DFT results

polar orthorhombic ZrO2 doped with 3.12% Mg (cation-site basis) with both compensating (1.56%) and uncompensated (1.56%) vacancies on the O sites, unstressed, a single quasi-random Zr31MgO62 supercell, uniform P reversal in which polar and spacer layers trade places; DFT (PBEsol) (remark: not checked against measurements); barrier height for polarization switching 40.1 meV per formula unit; energy offset of the reversed-polarization state from the starting state, without dopant migration 20.6 meV per formula unit; half of the polarisation reversal 2P_s along the c-axis 53.9 μC/cm2
ordered Hf0.5Zr0.5O2 (Pc), La–vacancy complex (La(Zr)–V(O)), polar orthorhombic phase, Hf and Zr in alternate (001) planes, charge 0, spin 1/2, on the O site with 1 Hf and 2 Zr at a mean 2.11 Å, about C1 symmetry, nucleus: O with 2 Zr at 2.13 to 2.27 Å and 2 Hf at 2.14 to 2.17 Å, 2.17 Å from the atom with the most spin; r2SCAN on HSE06 geometries; ¹⁷O quadrupole coupling constant -1.52 MHz; Voronoi atomic spin population ρ 0.009 electrons
bare β-Ga2O3(010), surface Ga atom (bonded to 4 O; 0.7 Å below the adsorbate-free surface's top heavy atom) beside reacted H2S (split into SH (on Ga) and H (on O)), coverage 0.73 per nm²; HSE06 ΔSCF on r2SCAN+rVV10 geometries (remark: its lab check passed, but had no case like this; the surface is metastable, as it has a lower form; its calibration, in a metal, may not carry over; other products may be lower); Ga 2p3/2 binding energy (referenced to the vacuum level of the adsorbate-free surface, calibrated to one measured line) 1124.22 eV
clean (0001) surface of cobalt, surface Co atom (bonded to 9 Co, and to Al of the adsorbate; level with the adsorbate-free surface's top heavy atom; one of 3 alike) beside reacted AlHMe2 (split into CH3Al (on Co), H (on Co) and CH3 (on Co)), surface concentration Γ = 1.19 nm⁻²; r2SCAN+rVV10 (remark: other products may be lower); smallest bond length d(Co–Co) 2.39 Å; longest Co-Co bond distance 2.50 Å; substrate–adsorbate bond distance d(Co–Al) 2.40 Å
transition state of the gas-phase protolysis Ru(MeCp)2 + N2H4 → Ru(NH2NH)(MeCp) + MeCpH, singlet path; MeCpH: 1-methylcyclopentadiene; ωB97X-D3(BJ); incipient H–C bond distance 1.41 Å; Mayer bond order of the incipient H···C bond 0.53
fluorinated monoclinic HfO2(001), with 7.6 bridging F per nm², then modified (added HF: 0.9 per nm²), recoil ejection of OH from the surface, kick along the outward normal to the group OH as a whole, which has 2 O-Hf bonds to the surface and whose O lies 0.96 Å below the highest atom, 1.06 nm² cell at 0 K; r2SCAN molecular dynamics (remark: not checked against measurements); outward translational energy of desorbed OH (estimated, 7.634 eV recoil) 0.34 eV; outward translational energy of desorbed OH (estimated, 9.308 eV recoil) 2.19 eV
IGZO (InGaZnO4) (P2/m), Hf–vacancy complex (Hf(In)–V(Ga)), ordered-cation cell, In site, coordination number 6 (O), d_avg = 2.19 Å, M = 2 μB (q = 0), M = 1 μB (q = -1); hybrid DFT (HSE06) (remark: one charge is never the lowest (negative U)); (0/−1) charge transition level above the VBM 1.11 eV; (0/−1) charge transition level below the CBM 1.91 eV
polar orthorhombic Hf0.75Zr0.25O2 (space group 29) with cation-site La at 12.5% and compensating O vacancies on 3.12% of the O sublattice, zero stress, single Hf21Zr7La4O62 SQS, lowest-energy unconstrained switching path found, 32 f.u. reversed; HSE06 on r2SCAN+rVV10 geometries (remark: not checked against measurements); barrier height for polarization switching 88.1 meV per formula unit
silicon carbide (SiC) (F-43m), substitutional Ta on the Si site at the Si core of a Lomer dislocation, Burgers vector 1/2⟨110⟩, line along ⟨110⟩, glide plane (001), core structure: 5/7 ring, one defect per 12.3 Å of line; DFT (r2SCAN) (remark: this method missed its lab check in Si; the crystal between the cell's cores is strongly sheared); binding energy to the dislocation (positive = attractive) at a Fermi level 0.34 eV above the VBM 1.47 eV; binding energy to the dislocation (positive = attractive) at a Fermi level 1.66 eV above the VBM 1.47 eV
elementary step AlHF* + * → AlF* + H* on NiAl(100) with Al termination; rev-vdW-DF2 (remark: this method missed its lab check); Ea from the adsorbed reactant 0.38 eV
bare hexagonal La2O3(0001), ordered monolayer of the phosphonic acid C12H27O3P (R-PO(OH)2 → RPO3H* + H*, R = dodecyl, H* on a surface anion), 2.99 molecules per nm², 2 per cell; r2SCAN+rVV10 on rev-vdW-DF2 geometries (remark: this kind of calculation missed its lab check; such changes were mostly too negative; protons moved, so the layer isn't quite the equation's product; includes a rearrangement of the surface); ΔWF upon coating (vacuum-level offset, band bending not included) -0.51 eV
transition state of the gas-phase reaction Al(CH3CH(CH3)O)(CH3)2 + Si(OH)3(Si(OH)3) → Al(CH3CH(CH3)O)(Si(OH)3)(CH3) + Si(OH)3(CH3), singlet path, step 2 of 2; second reactant: a molecular model of an oxygen vacancy, which is an Si-Si bond; surface modeled: silica; ωB97X-D3(BJ) (remark: another of the model's groups binds in the highest saddle, which may lie too low); scissile Al–C bond distance 3.88 Å; Mayer bond order of the Al–C bond broken in the reaction 0.00; length of the silicon–silicon bond that breaks during the reaction 3.15 Å; Mayer index for the Si–Si bond that undergoes scission 0.21; Al-Si bond distance (bond that forms during the reaction) 2.39 Å; MBO(Al–Si) for the bond formed during the reaction 0.71
H-decorated N dangling bond with two Si neighbours near the interface of Si3N4 on the polar surfaces of Al0.25Ga0.75N, 4.6 Å inside the a-Si3N4 layer, measured from interface 2 with the N-face (000-1) of Al0.25Ga0.75N; DFT (r2SCAN) (remark: one site in one model; shallow levels aren't counted; a lower structure may be missing); stable charge from the valence band maximum to the conduction band minimum of Al0.25Ga0.75N 0.00 e
aluminum-doped tetragonal Hf0.75Zr0.25O2 (space group P42/nmc) with Al on 12.5% of its cation sites and compensating vacancies on 3.12% of its O sites, cell and ions relaxed to zero stress, single Hf21Zr7Al4O62 SQS cell; DFT (PBEsol) (remark: not checked against measurements; the tetragonal cell is distorted, and is tetragonal only on average); calculated E_gap (counting any defect levels) 3.92 eV
silicon (Si), S–Se complex (S(Si)–Se(Si)), charge +1, spin 1/2, about C3v symmetry, nucleus: Si with 1 S at 2.29 Å and 3 Si at 2.33 to 2.36 Å, with the most spin, mean of 3 alike; DD-PBE0 on HSE06 geometries (remark: probably depends on the cell's size; sensitive to the k-mesh; the isotropic part lacks core polarization); Si-29 contact hyperfine constant -15.4 MHz; ²⁹Si dipolar hyperfine coupling T (A∥ = a_iso + 2T) -5.54 MHz
aluminum nitride (AlN) (P63mc), ordered alloy formed by replacing 1 out of every 8 N atoms with O, wurtzite structure, neutral Al8N7O supercell, space group Cm, sheared on (10-10) along [-12-10], all other stress components relaxed; DFT (r2SCAN) (remark: the cell distorts with no load, and only one orientation of that was followed); true stress in shear at 21% strain 17.5 GPa; true stress in shear at 22.6% strain 17.6 GPa; true stress in shear at 24.5% strain 17.4 GPa
SiCl3F + HF → SiCl2F2 + HCl protolysis transition state in the gas phase, singlet-state reaction; ωB97X-D3(BJ); Si···Cl separation in the bond undergoing cleavage 2.30 Å; Si–Cl Mayer BO (bond being broken) 0.79; H···F separation in the bond undergoing cleavage 1.05 Å; H–F Mayer BO (bond being broken) 0.62; incipient Si–F bond distance 1.89 Å; Mayer bond order of the incipient Si···F bond 0.58
Pd_6/α-cristobalite SiO2(101), F coverage 4.9 per nm², most stable cluster geometry obtained, surface reaction not included; DFT (PBEsol) (remark: the same calculation in r2SCAN+rVV10 missed its lab check); excess energy per atom relative to the bulk metal 2.10 eV; average binding energy per atom of the supported cluster, free-atom reference (positive = bound) 2.35 eV; E_frag (3 + 3 atoms, fragments adsorbed) 4.01 eV
otherwise clean (110)-oriented InAs surface, reaction Cl* + H* → HCl(g) (recombinative desorption) at two bonded surface atoms (In-Cl and As-H), slab model with a 1.57 nm² lateral cell; ωB97M-V//r2SCAN+rVV10 (remark: r2SCAN+rVV10 missed its lab check on barriers); activation energy barrier (Ea) 1.52 eV; reverse activation energy from the adsorbed products 0.60 eV
the gas-phase protolysis Ru(CH2CHCH2)2(cod) + HCOOH → Ru(CH2CHCH2)(HCOO)(cod) + CH3CHCH2, cod: 1,5-cyclooctadiene; PW6B95-D3(BJ)//ωB97X-D3(BJ) (remark: the same calculation in ωB97M-V missed its lab check on activation energies; part of the path wasn't followed, so the barrier may be higher; a far lower saddle may exist); activation enthalpy at 298 K relative to the separated reactants on the singlet surface 44.9 kJ/mol
RuTi (Pm-3m), Cr dissolved, chemical potentials bounded by the elemental phases or spontaneous vacancy formation, competing compounds not considered; optB86b-vdW on r2SCAN geometries (remark: the same calculation in r2SCAN missed its lab check; this route is in doubt); equilibrium activation energy for diffusion by the Ru vacancy mechanism, relative to its most stable site (Ru-rich limit) 7.31 eV; activation energy for Ti-vacancy-mediated diffusion at equilibrium under Ru-rich conditions, referenced to the most stable site 4.47 eV; activation energy for Ru-vacancy-mediated diffusion at equilibrium under Ti-rich conditions, referenced to the most stable site 5.28 eV; equilibrium activation energy for diffusion by the Ti vacancy mechanism, relative to its most stable site (Ti-rich limit) 8.55 eV
decomposition of CoCl2* to CoCl* + Cl* on Co/Si-terminated CoSi(100) preloaded with 8.5 Cl/nm², slab area 1.17 × 10⁻¹⁴ cm² per cell; rev-vdW-DF2 (remark: this method missed its lab check on clean surfaces' barriers; the surface itself rearranges; the layer rearranges into a higher form than its reference, and a lower one may exist; an adsorbed state may be short-lived; the barrier may be too high, as the path starts above the reactants' lowest state; only an estimate, as no saddle converged); Ea from the adsorbed reactant 0.97 eV
interstitial Ag near the interface of amorphous Al2O3 on amorphous InGaZn4O7, 0.1 Å into the amorphous InGaZn4O7 from interface 1, bonded to 4 O at charge +3, bonded to 4 O + 1 Zn at charge +1; hybrid DFT (HSE06) (remark: one site in one model; includes a wider rearrangement of the stack; the defect moves or rebonds away from this site; not converged with the cell's size; its depth differs with its charge); effective U for charge state +2 0.36 eV
amorphous multicomponent oxide with In, Ga and Zn cations in a mole ratio of 3:2:1, In atom (bonded to 5 O at 2.03 to 2.28 Å), defect-free, melt-quenched sample 8; r2SCAN with semicore states (remark: such values missed their lab check, which had only other elements; a learned potential made the glass); ¹¹⁵In C_Q 272 MHz